PBEsol gives Al₂Ru₄NbTi [No. 166] a lattice constant a of 4.297 Å, a lattice constant c of 21.04 Å, a density of 8.869 g/cm³, a mean distance to the nearest neighbour of 2.611 Å and a shortest distance between two atoms of 2.595 Å.

PBE predicts that Au substituting for Ni in C16 Zr2Ni [I4/mcm] (1 in 8) has a lattice constant a of 6.565 Å, a lattice constant c of 5.245 Å, a mean distance from the doped site to its 10 nearest neighbours of 2.828 Å and a change in volume per atom of 2.069 %.